Simulation summary

## the reaction SiI2* → SiI* + I* on Ru/Si-terminated CsCl-type RuSi(110)
optB88-vdW//rev-vdW-DF2 results
remark: not checked against measurements
ΔE of reaction with adsorbates at infinite separation: -0.31 eV

## free-standing (011) slab of polar orthorhombic (Pca21) Hf0.5Zr0.5O2 with 8 cation layers, polar axis c, Hf and Zr in alternate planes, with 1 × (O replaced by N on the positive face and O replaced by F on the negative face) per 37 Å² cell
r2SCAN on r2SCAN+rVV10 geometries results
remark: not checked against measurements
surface energy per unit area (mean of both faces, relative to the crystal and free HF and NH3 and H2O at 0 K): 1.8 J/m^2
energy relative to the bulk monoclinic (P21/c) phase and free HF and NH3 and H2O at 0 K: 578.0 meV per cation
parent-crystal ΔE vs. bulk monoclinic (P21/c): 54.6 meV per cation
ΔE_vac (P+ surface minus P− surface): -0.18 eV

## cubic BAs (F-43m), La on B's site
HSE06 results
nearest-neighbor La-As distance (charge state +1): 2.60 Å
Δr(La) from the lattice site, q = +1: 0.93 Å
nearest-neighbor La-As distance (charge state 0): 2.65 Å
Δr(La) from the lattice site, q = 0: 0.92 Å

## hydroxylated rutile SnO2(110), with 4.7 terminal OH and 4.7 bridging OH per nm², reaction O-H* + In(NMe2)3 → O-In(NMe2)2* + HNMe2 (first ligand exchange), 1.29 nm² cell
RPBE//r2SCAN+rVV10 results
remark: r2SCAN+rVV10 missed its lab check on barriers; no saddle was found; sensitive to the slab's thickness
overall activation energy, largest rise from any state to a later one, with desorption included: 0.73 eV

## SiOCH model surface of methylated a-SiO2 (2.8 Si-CH3/nm², 1.4 OH/nm²), reaction OH* + ethanedithiol → C2H5S2* + H2O (ethanedithiol = 1,2-ethanedithiol), cell footprint 1.45 nm²
ωB97M-V//r2SCAN+rVV10 with a CCSD(T) cluster correction results
remark: not checked against measurements; one patch of a glass that a learned potential made; the slab may have a lower form
energy of the adsorbed products relative to the separated reactants: 0.02 eV
reaction energy from the separated reactants to the separated products: 0.25 eV
desorption energy of the gaseous by-product: 0.23 eV

## AlN(0001), with NH2 on three in four of the top Al atoms and NH3 on the rest, reaction N-H* + HfCp(OMe)3 → N-Hf(C5H5)(OMe)2* + MeOH (HfCp(OMe)3 = (cyclopentadienyl)trimethoxohafnium), 1.00 nm² cell
HSE06-D3(BJ)//r2SCAN+rVV10 results
remark: not checked against measurements; the polar slab has an unscreened field
energy of the adsorbed products relative to the separated reactants: -0.34 eV
reaction energy from the separated reactants to the separated products: -0.32 eV
desorption energy of the gaseous by-product: 0.01 eV

## interfacial Mn in the Ir(111)/Ti-TiN(111) coincidence interface (Ti-terminated TiN), one solute per 1.02 nm² of interface, lattice-matched at 16:13 surface cells with a 13.9° twist, mismatch strain of 0.8% and 0.8% taken up by TiN
PBEsol results
remark: the same calculation in r2SCAN missed its lab check; an idealized interface, with no sites tried inside the TiN; the conductor would break within itself first
Rice-Wang change in cleavage work per impurity atom (negative when embrittling), impurity left on the Ir side of the cleaved interface: 0.07 eV

## diffusion of the O vacancy in bulk monoclinic HfO2, Q = +2
r2SCAN results
remark: not checked against measurements; no finite-size charge correction
migration energy: 0.81 eV